We ran harmonic transition-state theory on rev-vdW-DF2 on the CH₂CHCH₂ + O → CH₂CHCH + OH reaction with all species adsorbed on Rh(100) (remark: this method missed its lab check on barriers) and found that its log10 of the forward rate constant in s⁻¹ at 200 °C, per site at unit coverages is 2.9, its log10 of the forward rate constant in s⁻¹ at 300 °C, per site at unit coverages is 4.5, its log10 of the forward rate constant in s⁻¹ at 400 °C, per site at unit coverages is 5.6 and its log10 k_b (s⁻¹ per site, unit coverages) at 300 °C is 3.7.